DFT-LDA predicts that Al0.67Sc0.33N (wurtzite, anion-site occupancy: C 2.08%, O 2.08%) (stress-free, one quasi-random Al32Sc16CN46O cell) (remark: the same calculation in r2SCAN+rVV10 missed its lab check) has an ε_∞,⊥ of 5.39 and a high-frequency dielectric constant parallel to the c axis of 5.77.
B2GP-PLYP-D3(BJ)//ωB97X-D3(BJ) predicts that the gas-phase dissociative ionization e⁻ + ZrCpCl2 → ZrCpCl + Cl⁺ + 2 e⁻ (remark: not checked against measurements) has a 0 K thermochemical limit for the reaction of 18.05 eV.
LAK on r2SCAN geometries predicts that a Zn atom (bonded to 5 O at 1.92 to 2.30 Å) in amorphous InGaZnO4 (cooled at 270 K/ps) (defect-free, quenched sample 4) (remark: such values missed their lab check; a learned potential made the glass) has a ⁶⁷Zn NMR quadrupolar coupling parameter C_Q of -31.6 MHz.
DLPNO-CCSD(T)/CBS//B3LYP-D4 plus ωB97M-V/SMD solvation with no outer waters predicts that the aqueous-phase displacement of H2O from the [Zn(H2O)6]²⁺ ion by Br⁻ to form [ZnBr(H2O)5]⁺ (remark: the same calculation in ωB97M-V/SMD missed its lab check; the method's mean absolute error on like measurements is 9.5 log units) has a base-10 logarithm of the binding constant K at 25 °C of 6.7.
transition-state theory on PBE0-D3(BJ) with Lindemann falloff gives the gas-phase reaction CH3N(CH3)CH2CHNCH3 → HN(CH3)2 + CH2CHNCH2 (remark: the same calculation in ωB97M-V missed its lab check on main-group rates) a log10 of the rate constant in s⁻¹ at 300 °C in 100 Pa of N2 of -14.6.
r2SCAN+rVV10 predicts that the reaction La(N2H4)* + 3 F* → La vacancy + LaF3(N2H4)(g) at a top La atom (originally bonded to 9 F) on (0001) LaF3 surface (1.33 nm² cell) (remark: not checked against measurements) has an energy to desorb the etch product of 6.30 eV.
ωB97M-V//ωB97X-D3(BJ) gives gaseous AlBr3(OMe2) (name: tribromo(dimethyl ether)aluminium) an energy change of the cation on relaxation from the neutral geometry of -0.73 eV.
scalar-relativistic LDA predicts that a free pair of neutral sulfur and tellurium atoms (lowest electronic state found, relative to the separate atoms) (remark: not checked against measurements) has an interaction energy at a separation of 0.25 Å of 8712.4 eV, an interaction energy at a separation of 0.3 Å of 5814.5 eV, an interaction energy at a separation of 0.35 Å of 3969.1 eV, an interaction energy at a separation of 0.45 Å of 2017.6 eV, an interaction energy at a separation of 0.5 Å of 1506.7 eV and an interaction energy at a separation of 0.6 Å of 895.1 eV.
ωB97M-V/SMD//B3LYP-D4 with no outer waters predicts that aqueous [In(CH2N5)(CH3N5)(OH)(H2O)3]⁺ (octahedral, singlet, ligand bound by 2 ring N, protonated at ring N; ligand, in any protonation state: 5-aminotetrazolate) has an In partial atomic charge (IAO) of 1.54 e, a total IAO charge on coordinated CH2N5 of -0.59 e, a total IAO charge on coordinated CH3N5 of 0.23 e, an average intrinsic atomic orbital (IAO) charge per coordinated water molecule of 0.13 e, a net IAO charge on coordinated hydroxide of -0.58 e and an intrinsic atomic orbital (IAO) charge of the most positive hydrogen of 0.436 e.
PBE0-D3(BJ)//ωB97X-D3(BJ) gives the gas-phase dissociation [InI3]2 → InI3 + InI3 (remark: not checked against measurements) a BDE(0 K) of 1.06 eV.
r2SCAN-D4//ωB97X-D3(BJ) gives the ionizing collision of an electron with a free NbO(OH)2 molecule producing Nb(OH)2 + O⁺ + 2e (remark: not checked against measurements) a 0 K thermochemical limit for the reaction of 21.09 eV.
B3LYP-D4/C-PCM with no outer waters gives aqueous [Zn(C2H3N3)(H2O)5]²⁺ (octahedral, singlet, ligand bound by 1 ring N, protonated at ring N; ligand, in any protonation state: 1,2,3-triazole) a highest harmonic frequency of 3826 cm⁻¹.
r2SCAN+rVV10 predicts that (Ca, Si)-codoped w-Al0.67Sc0.33N with Ca on 8.33% and Si on 8.33% of cation sites (stress-free, one quasi-random Al24Sc16Si4Ca4N48 cell) (remark: this method missed its lab check) has an electromechanical coupling factor kt² of 20.4 %.
rev-vdW-DF2 predicts that c-CH2CH2CH2CH2CH2CH/Mo(110) has a nearest surface Mo distance from adsorbate C of 2.31 angstrom, a nearest surface Mo distance from adsorbate H of 2.02 angstrom, a r(C–H) within the adsorbate of 1.16 angstrom and a maximum C–C bond distance in the adsorbate of 1.54 angstrom.
detailed balance with unit sticking on r2SCAN+rVV10//rev-vdW-DF2 gives BH2Cl* on Ni(111) (remark: the same calculation in rev-vdW-DF2 missed its lab check on binding energies) a log₁₀ of the desorption rate coefficient in s⁻¹ at 200 °C of -6.7, a log₁₀ of the desorption rate coefficient in s⁻¹ at 300 °C of -2.6 and a log₁₀ of the desorption rate coefficient in s⁻¹ at 400 °C of 0.3.
ωB97M-V/SMD//B3LYP-D4 predicts that the aqueous cleavage of the Si-O bond of Si(OSiH3)2(CH3)-OSiH3 (a cluster model of a low-k organosilicate) by water (helped by F⁻) (3 further explicit waters, etchant at 1 mol/L, associative path) (remark: this method missed its lab check) has a gas-phase electronic contribution to ΔG‡ at 25 °C of -28.8 kJ mol⁻¹, a continuum solvation contribution to the Gibbs energy of activation at 25 °C of 63.3 kJ mol⁻¹, a zero-point vibrational energy (ZPVE) contribution to the Gibbs energy of activation at 25 °C of 7.5 kJ mol⁻¹, a thermal enthalpy part of the Gibbs energy barrier at 25 °C of -4.8 kJ mol⁻¹ and a -TΔS term in the Gibbs free energy barrier at 25 °C of 66.2 kJ mol⁻¹.
rev-vdW-DF2//r2SCAN+rVV10 predicts that dicarbonyl(cyclopentadienyl)(ethyl)ruthenium adsorbed on a full inhibitor layer of acetic acid (bound by AcOH + OH* → C2H3O2* + H2O; 0.7 per nm²) on SiOCH model surface of methylated a-SiO2 (2.8 Si-CH3/nm², 1.4 OH/nm²) (1.45 nm² cell) (remark: not checked against measurements; one patch of a glass that a learned potential made; the slab may have a lower form) has an energy of molecular adsorption, with negative values meaning bound of -0.53 eV.
r2SCAN + transition-state theory with r2SCAN vibrations predicts that platinum dialuminide in Fm-3m, cubic (0.2 at.% excess Pt) (remark: this method missed its lab check on diffusion in compounds; a lower path may exist) has a diffusion activation energy Q of Al for net transport, not tracer diffusion, at 300 °C of 2.17 eV, a log₁₀(D / cm² s⁻¹) for net Al transport at 100 °C (non-tracer) of -29.9, a log₁₀(D / cm² s⁻¹) for net Al transport at 300 °C (non-tracer) of -19.7, a log₁₀(D / cm² s⁻¹) for net Al transport at 400 °C (non-tracer) of -16.8, an Arrhenius prefactor of the net-transport (non-tracer) diffusivity of Al of 0.3 cm²/s and an activation volume describing the pressure dependence of the net-transport, non-tracer diffusivity of Al of -0.82 atomic volumes.
r2SCAN+rVV10 predicts that the etch step (*N)2(*NH)SiF + HF(g) → (*N)2SiF2···*NH2 (HF adding across the Si-N back bond (to *NH)) on β-Si3N4(0001) with 6.0 F and 6.0 NH per nm² (1.50 nm² cell) has a Si–F distance of the newly created bond at the product geometry of 1.66 angstrom and a N–H distance of the newly created bond at the product geometry of 1.02 angstrom.
HSE predicts that an O vacancy filled by one H in amorphous In-Ga-Zn oxide, In:Ga:Zn atomic ratio 1:1:2 (mean over 6 sites with 1 In + 1 Ga + 2 Zn around the site) (remark: a learned potential made the glass; not checked against measurements; the RPA puts such levels lower in energy; some of its traps are shallow in r2SCAN, and may ionise in a larger cell) has a (+/-) level's depth below the conduction band minimum of -0.54 eV and a trap depth below E_C of the (+1/-1) level, after any downhill migration hop in each charge state of -0.73 eV.
a mean-field microkinetic model on RPBE//rev-vdW-DF2 (worse than guessing on published processes) predicts that thermal ALD of PtSi on Si-terminated PtSi(011) (axes b < a < c) from PtCl2(CO)2, then Si3H8 (doses: 10 Pa for 2 s then 100 Pa for 10 s, with 5 s purges) (remark: this model missed its lab check; growth from the precursor alone may be false; the model has no sink for the precursor's carbon, so any that stays limits growth; some by-products' volatility is assumed; saturation is unsure, as dense layers rebuild the surface; no growth of PtSi, with solid C favoured; that may be false, as this functional puts deposition too far uphill) has a net Pt growth per cycle at 200 °C of 0.00 atoms/nm² and a net Si growth per cycle at 200 °C of 0.00 atoms/nm².
LC-ωPBE-D3(BJ)/SMD//B3LYP-D4 gives Si(CH3)(OH)2–OSiH3 + H2SO4 (aqueous Si–O cleavage, low-k organosilicate cluster model) (3 further explicit waters, etchant at 1 mol/L, its parts already together, an alternative to the lowest path found, associative path) (remark: this method missed its lab check) a largest free energy barrier at 25 °C measured from the reactants or any preceding minimum of 83.8 kJ mol⁻¹.
RPBE on rescaled r2SCAN geometries predicts that interstitial H paired with Mo substituting for Al in aluminum in Fm-3m, cubic (108-site supercell, 1.77 Å apart, sharing 3 host neighbours, H beside 3 Al) (remark: not checked against measurements; takes r2SCAN's k-mesh correction, which is too large for this functional) has a binding energy of the complex (positive if association is favoured) of 0.054 eV.
rev-vdW-DF2 predicts that the reaction Ru(C6H6)(chd)* → Ru(cyclo[CH2CHCHCHCHCH])(C6H6)* + H* on Ru(0001) precovered with 5.0 O per nm² (1.59 nm² cell, chd: 1,3-cyclohexadiene) has a breaking C-H bond distance at the TS of 1.62 angstrom, an absolute value of the transition-state imaginary frequency, frozen slab of 782 cm⁻¹, a net Bader charge of the adsorbate at the transition state of 0.11 e and a zero-point energy correction to the forward activation energy of -0.19 eV.